Calculated properties

CsTlSiSe3 (C2/m, monoclinic) by r²SCAN+rVV10, averaged at 300 K → mean hole mass 1.65 mₑ